Within scalar-relativistic r2SCAN, an isolated pair of neutral Si and Ru atoms (lowest electronic state found, positive if the Ru end is positive) is found to have a dipole at 0.5 Å internuclear separation of 0.31 D, a dipole at 0.6 Å internuclear separation of 2.88 D, a dipole at 0.7 Å internuclear separation of 2.81 D, a dipole at 0.8 Å internuclear separation of 2.96 D, a dipole at 0.9 Å internuclear separation of 1.95 D and a dipole at 1 Å internuclear separation of 2.85 D.
gaseous TeBr2 (name: tellurium dibromide) was studied in ωB97X-D3(BJ), where its central atom–ligand distance d(Te–Br) equals 2.456 Å and its angle subtended at Te by two Br atoms equals 99 degrees.
An O atom (bonded to 3 Al at 1.77 to 1.84 Å; 2.6 Å from the defect's centre; 3.8 Å into the amorphous Al2O3 from the interface) at an O vacancy (charge +2; 5.2 Å into the amorphous Al2O3 from the interface) in a stack of amorphous ZrO2 on amorphous Al2O3 was studied in HSE06 ΔSCF (remark: atoms' shifts narrowly missed their lab check; one small model of the interface; includes a wider rearrangement of the stack; includes this model's interface dipole), where its O 1s core-level shift with respect to the mean binding energy in the interior of a-ZrO2 without the defect equals 1.32 eV.
the gas-phase reaction Ru(PF3)5 → Ru(PF3)4 + PF3 was studied in r2SCAN-D4//PBE0-D3(BJ) (remark: the same calculation in ωB97M-V missed its lab check), where its enthalpy of reaction at 298 K equals 183.2 kJ/mol.
An O atom (bonded to 2 Ga and 2 Zn at 1.89 to 2.08 Å) in a-InGaZnO4 cooled at a rate of 270 × 10¹² K/s (defect-free, melt-quenched sample 8) was studied in DFT-r2SCAN (remark: such values missed their lab check; a learned potential made the glass), where its nuclear quadrupole coupling constant C_Q of ¹⁷O equals -2.42 MHz and its EFG asymmetry parameter η equals 0.65.
Y on B's site in cubic BAs (F-43m) (neutral, Y relaxed off the site, like an interstitial beside a vacancy, 1e20 defects/cm³) was studied in r2SCAN + T-matrix and Boltzmann transport (remark: this method missed its lab check), where its average phonon-defect scattering rate at 1.5 THz due to force-constant changes only equals 1.1 ns⁻¹, its average phonon-defect scattering rate at 2 THz due to force-constant changes only equals 4.0 ns⁻¹, its average phonon-defect scattering rate at 3 THz due to force-constant changes only equals 150 ns⁻¹, its average phonon-defect scattering rate at 4 THz due to force-constant changes only equals 130 ns⁻¹, its average phonon-defect scattering rate at 6 THz due to force-constant changes only equals 90 ns⁻¹ and its average phonon-defect scattering rate at 8 THz due to force-constant changes only equals 91 ns⁻¹.
The band of the bend of CH bonded to two C (mixed with the C-C stretch of CH bonded to two C; the 2nd highest in wavenumber of 6 such; one mode per cell) at the reacting site after the step O-H* + SiPh(OMe)3 → O-SiPh(OMe)2* + MeOH on amorphous SiO2 surface model (OH coverage = 4.1 nm⁻²) (1.5 nm² supercell) was studied in r2SCAN+rVV10 (remark: one small patch, and a learned potential made the glass; the product may have lower forms), where its assigned motion's contribution to the vibrational band equals 54 %.
Within PBEsol on HSE06 geometries, an O vacancy with added NH (charge +4; 1.3 Å into the amorphous In2O3 from the interface; nearest its centre are O at 0.9 Å, H at 1.4 Å and N at 1.4 Å) in a stack of amorphous HfO2 on an amorphous In2O3 substrate (remark: atoms' shifts narrowly missed their lab check; one small model of the interface; includes a wider rearrangement of the stack; atoms move off their sites; the passivant doesn't stay bonded at the defect) is found to have a defect-induced ΔEB(In 3d) (initial state, averaged over 2 atoms 3.3 Å from the defect center) of 1.02 eV, an initial-state contribution to the defect-induced O 1s binding-energy shift of an atom 3.3 Å from the defect's center of 0.64 eV, an initial-state contribution to the defect-induced Hf 4f binding-energy shift of an atom 3.3 Å from the defect's center of 0.53 eV, a defect-induced initial-state O 1s binding-energy shift for one atom 3.4 Å from the defect center (lower-valued of 2 site types at that distance) of 0.56 eV, a defect-induced chemical shift of the oxygen 1s binding energy (initial state, one atom, higher-valued of 2 environments at 3.4 Å from the defect centre) of 1.02 eV and an initial-state contribution to the defect-induced In 3d binding-energy shift of an atom 3.5 Å from the defect's center of 0.83 eV.
Within LAK + defect scattering theory, S at the Si position in NiSi (No. 62) (remark: not checked against measurements) is found to have an isotropic average of the dilute-limit defect resistivity per at.% of 16.3 μΩ cm per at.%.
the gas-phase ion-pair formation e⁻ + Mo(NtBu)2Br → Mo(NtBu)2⁺ + Br⁻ + e⁻ was studied in r2SCAN-D4//ωB97X-D3(BJ) (remark: not checked against measurements), where its thermochemical reaction threshold ΔE(0 K) equals 7.04 eV.
Within r2SCAN+rVV10 on r2SCAN geometries, an extra Ge atom in hydrogenated amorphous silicon nitride (SiN:H) with 20% H (charge 0, mean over cells) (remark: not checked against measurements; the glass is a bond-switching model; a lower path may be missing; the guest binds to a flaw of the glass in some cells) is found to have a barrier to diffuse 10 Å from its lowest-energy site of 2.93 eV.
the reaction Ru(C2H5)Cp(CO)2* + O* → Ru(cyclo[CCHCHCHCH])(C2H5)(CO)2* + OH* on Ru(0001) precovered with 5.0 O per nm² (1.59 nm² surface supercell) was studied in RPBE//rev-vdW-DF2 (remark: the clean surface's cell may differ in width), where its TS energy shift, covered minus clean surface, gas-referenced equals 0.95 eV.
Li at the Y position in C-type Y2O3 (lattice site of multiplicity 8 and Wyckoff letter a, bonded to 6 O, bond lengths averaging 2.28 Å) was studied in DFT-HSE06 (remark: the host's gap may be too narrow), where its E(2+/+) - E_VBM equals 1.14 eV and its E_CBM - E(2+/+) equals 4.52 eV.
the reaction Mo(C6H6)2* → Mo(cyclo[CCHCHCHCHCH])(C6H6)* + H* on Mo(110) precovered with 4.6 H per nm² (1.75 nm² surface supercell) was studied in RPBE//rev-vdW-DF2 (remark: any barrier to entering the layer is left out), where its transition-state energy relative to the gas-phase reactant equals 0.72 eV.
a pair of neutral Li and Cr atoms in vacuum (lowest-lying state found, central collision (b = 0), energy in the centre-of-mass frame) was studied in scalar-relativistic LDA (remark: not checked against measurements), where its distance of closest approach at 1 eV equals 1.643 Å, its distance of closest approach at 3 eV equals 1.428 Å, its distance of closest approach at 10 eV equals 1.107 Å, its distance of closest approach at 30 eV equals 0.860 Å, its distance of closest approach at 100 eV equals 0.615 Å and its distance of closest approach at 300 eV equals 0.4167 Å.
Within PBE0-D3(BJ)//ωB97X-D3(BJ), the removal of one chlorine atom from an isolated GaCl3(OH2) molecule to leave GaCl2(OH2) (remark: not checked against measurements) is found to have an energy required to break the bond at T = 0 K of 4.24 eV.
Within LAK on r2SCAN geometries, a Ga atom (neighbours O at 1.83, 1.84 and 1.85 Å; H at 1.60 Å; nearest metal Ga at 3.10 Å; 1.6 Å from the defect) at an O vacancy holding two H (charge +2; as one H on metal and a hydroxyl; the missing O was bonded to 2 In and 1 Ga; nearest metals Ga at 1.8 Å, In at 2.2 Å, In at 2.4 Å, Ga at 3.4 Å and Zn at 3.5 Å) in amorphous 3:1:2 indium-gallium-zinc oxide (remark: such values missed their lab check; a learned potential made the glass) is found to have a ⁷¹Ga quadrupolar coupling constant C_Q of 6.3 MHz and an EFG asymmetry parameter η of 0.65.
Within DFT-r2SCAN, interstitial O in amorphous Ga-Zn oxide (Ga:Zn = 5:1) (charge -2, as an oxide ion, with O bonded to Ga at 1.82 Å, Zn at 1.93 Å, Ga at 1.99 Å) (remark: a learned potential made the glass) is found to have a highest harmonic LVM wavenumber of the defect in a rigid host of 668 cm^-1 and a net charge on that O (Bader partitioning) of -1.31 e.
Sn on Ga's site next to a vacancy of Ga in wurtzite GaN (P63mc) (net spin 3 μB at charge +1 and 2 μB at charge 0) was studied in HISS (remark: the spin is unsure; such barriers missed their lab check, and real ones can be far lower), where its electron capture barrier from Marcus theory (initial charge state +1) equals 1.32 eV and its Marcus activation energy for hole capture by the defect in charge state 0 equals 0.12 eV.
an M-phase (P21/c) ZrO2 (001) film with 5 layers of metal ions and vacuum on both sides (pristine surface) was studied in r2SCAN+rVV10 (remark: not checked against measurements), where its effective coordination number (ECoN) of cation layer 1, counted from the surface (average of the two surfaces) equals 4.8, its effective coordination number (ECoN) of cation layer 2, counted from the surface (average of the two surfaces) equals 6.2 and its effective coordination number (ECoN) of cation layer 3, counted from the surface (average of the two surfaces) equals 6.4.
Within rev-vdW-DF2, the reaction CH3CCH* → CH3CC* + H* on Al-terminated RuAl(100) (remark: this method missed its lab check; the program warned about an electronic state) is found to have an activation energy from the adsorbed reactant of 0.91 eV.
The reaction SiCl3* + H* → SiCl2* + HCl(g) (elimination from an adsorbed fragment; the group's Cl leaves with the other site's H, and its Si atom bonds to that site) at two bonded surface atoms (Ge-SiCl3 and Ge-H) on otherwise H-covered Si(110) (1.25 nm² cell) was studied in HSE06-D3(BJ)//r2SCAN+rVV10 (remark: its k-points omit Γ, so the gap may be too wide), where its theoretical initial band gap Eg of the thin slab with its surface states equals 2.49 eV, its vacuum-aligned highest occupied eigenvalue of the initial slab equals -5.88 eV, its vacuum-referenced LUMO level of the slab prior to the reaction equals -3.40 eV, its theoretical band gap of the thin slab after the reaction step (surface states included, any gas-phase product removed) equals 2.23 eV, its vacuum-referenced highest occupied level of the reacted slab once any volatile product has desorbed equals -5.63 eV and its lowest unoccupied energy level of the product slab with respect to vacuum, without any gaseous by-product equals -3.40 eV.
Within B2GP-PLYP-D3(BJ)//ωB97X-D3(BJ), electron-impact dissociative attachment of GeH2(AsH3) gas forming GeH(AsH3) and H⁻ (remark: not checked against measurements) is found to have a thermochemical reaction threshold ΔE(0 K) of 2.35 eV.
Au at the In position in InP (charge q = 0, 2S = 2) was studied in DFT-PBEsol (remark: from a small supercell, whose images affect the defect strongly; sensitive to a small gap between the defect's levels), where its on-site force constant of Au along the softest direction equals 5.4 eV/Å², its intermediate principal value of the onsite force-constant tensor Φii of the gold atom equals 5.4 eV/Å² and its on-site force constant of Au along the stiffest direction equals 6.8 eV/Å².
coherently strained Pt on Ag(100) was studied in rev-vdW-DF2 (remark: the same calculation in r2SCAN+rVV10 missed its lab check on wetting), where its ΔEf (ML 1) per atom vs. unstrained bulk metal, negative for wetting equals 0.64 eV, its energy cost per atom of growing monolayer 2 from strain-free bulk metal equals 0.10 eV, its energy cost per atom of growing monolayer 3 from strain-free bulk metal equals -0.02 eV, its areal energy cost of depositing the first monolayer from the bulk metal (negative if favorable) equals 1.22 J m⁻² and its energy per atom to bury the first monolayer beneath the top substrate layer equals -0.56 eV.
gaseous SiHCl3 (name: trichlorosilane (TCS)) was studied in B2GP-PLYP-D3(BJ)//ωB97X-D3(BJ), where its first vertical ionization energy equals 11.74 eV, its adiabatic ionization energy (AIE) equals 11.30 eV and its adiabatic electron affinity equals 0.41 eV.
Within RPBE on rescaled rev-vdW-DF2 geometries, one substitutional fluorine atom on the titanium sublattice 2.8 Å beneath the Si/Ti-terminated (131) facet of TiSi2 in the C54 structure (lattice parameters a < b < c, F moves off the lattice site on relaxation) (remark: the same calculation in rev-vdW-DF2 missed its lab check on pure metals; a host atom moved far off its site; reference state: a host atom moved far off its site) is found to have an E_seg (vs. equivalent site 4.6 Å deep, negative when this site is preferred) of -0.25 eV.
Within PBE0-D3(BJ)/SMD//B3LYP-D4, the reaction in water of the HF2⁻ anion with the silicon nitride model compound Si(NH2)3-NHSi(OH)3 to break the Si–N bond (3 additional explicit water molecules, 1 M etchant, associative mechanism) (remark: this method missed its lab check; probably overstates the barrier, as another protonated group would leave first; ωB97M-V's Si-N barriers are far below those from measured etch rates) is found to have a Gibbs free energy barrier at 25 °C (largest rise from the reactants or any preceding minimum) of 40.9 kJ/mol and a log10 of the pseudo-first-order Eyring rate constant per bond in s⁻¹ at 25 °C and 1 mol/L etchant of 5.6.
Within DFT-r2SCAN, CoSi (No. 198) is found to have a lattice parameter along the a axis of 4.384 Å. Measurements on it find a = 4.438 Å (B20 (FeSi type)).
a pair of neutral H and Pt atoms in vacuum (lowest-lying state found, measured from the free-atom dissociation limit) was studied in scalar-relativistic CCSD(T) (remark: not checked against measurements), where its pair potential V(r) at r = 0.07 Å equals 8430.9 eV, its pair potential V(r) at r = 0.1 Å equals 4795.4 eV, its pair potential V(r) at r = 0.125 Å equals 3275.5 eV, its pair potential V(r) at r = 0.15 Å equals 2337.2 eV, its pair potential V(r) at r = 0.2 Å equals 1294.5 eV and its pair potential V(r) at r = 0.25 Å equals 788.2 eV.
Within ωB97M-V//r2SCAN+rVV10, the reaction Ga(CH3)3(g) → Ga(CH3)2* + CH3* (dissociative adsorption) at two atoms of one trimer (bare As and bare As) on bare (111)B face of GaAs reconstructed with 2×2 periodicity (surface cell area 1.66 nm²) (remark: r2SCAN+rVV10 missed its lab check on barriers) is found to have a ΔE‡ (from the adsorbed state) of 1.57 eV, an ETS relative to separated reactants of 1.02 eV and a max(Ej − Ei) over all states i and later states j of the reaction path of 1.57 eV.
An O atom (in OH; bonded to H, and to Si of the surface; accepting an H bond from O) of reacted H2O2 (split into OH (on Si) and OH (on Co and Si)) on bare CoSi2(111), ending in a Si-Co-Si trilayer (coverage 0.91 per nm²) was studied in r2SCAN ΔSCF on r2SCAN+rVV10 geometries (remark: not checked against measurements; other products may be lower), where its O 1s core-level shift relative to O bonded to H and O in gas-phase H2O2 (adsorbate-free surface's work function added) equals -3.99 eV, its initial-state part of the O 1s shift (relative to O bonded to H and O in gaseous H2O2, after adding the adsorbate-free surface's work function) equals -0.40 eV and its final-state (screening) part of the O 1s shift (relative to O bonded to H and O in gaseous H2O2, after adding the adsorbate-free surface's work function) equals -3.59 eV.